Computed values

1. gaseous GeH2(SiH3), name: dihydrido(silyl)germanium: ωB97X-D3(BJ) Ge-H distance (center to ligand) 1.538 Å, Ge-Si distance 2.356 Å, H-Ge-H angle 109 degrees, H-Ge-Si angle 114 degrees